First-principles data

crystal, symmetry, method, result
PuTe, Pm-3m, r2SCAN+rVV10, interband ε2 at 0.5 eV 8.3; interband ε2 at 0.75 eV 16; interband ε2 at 1 eV 14; interband ε2 at 1.25 eV 13; interband ε2 at 1.5 eV 8.5; interband ε2 at 2 eV 5.7
Ti3Ta2Ge3, P63/mcm, r2SCAN meta-GGA, interband ε2 at 0.5 eV 55; interband ε2 at 0.75 eV 33; interband ε2 at 1 eV 35; interband ε2 at 1.25 eV 40; interband ε2 at 1.5 eV 30; interband ε2 at 2 eV 19
Ni6InTe2, I4mm, r2SCAN meta-GGA, Fermi-level DOS projected onto Ni 3d orbitals (per eV per Ni atom) 0.59; Fermi-level DOS projected onto In 5s orbitals (per eV per In atom) 0.040; Fermi-level DOS projected onto In 5p orbitals (per eV per In atom) 0.11; Fermi-level DOS projected onto Te 5s orbitals (per eV per Te atom) 0.018; Fermi-level DOS projected onto Te 5p orbitals (per eV per Te atom) 0.38
PtAg2Au, C2/m, r2SCAN meta-GGA, product of resistivity and electron mean free path along the least favourable axis 12.0 ×10⁻¹⁶ Ω m²
Y6Co2Pd, Immm, r2SCAN meta-GGA, first-neighbor distance r(Co–Co) 2.13 Å; dNN(Y–Co) 2.73 Å; dNN(Y–Pd) 3.01 Å
ordered Ga0.8Al0.2, P4/mmm, r2SCAN meta-GGA, mean atoms-in-molecules (AIM) charge on Ga -0.23 e; mean atoms-in-molecules (AIM) charge on Al 0.92 e
Pd7SnBi2As2, I4/mmm, r2SCAN meta-GGA, interband ε2 at 3 eV 9.1; interband ε2 at 5 eV 5.1
Ba4PtN, C2/m, r2SCAN+rVV10, 11 component of the elastic stiffness tensor in Voigt notation 26.1 GPa; 12 component of the elastic stiffness tensor in Voigt notation 5.2 GPa; 13 component of the elastic stiffness tensor in Voigt notation 9.1 GPa; 22 component of the elastic stiffness tensor in Voigt notation 39.0 GPa; 23 component of the elastic stiffness tensor in Voigt notation 16.9 GPa; 33 component of the elastic stiffness tensor in Voigt notation 47.0 GPa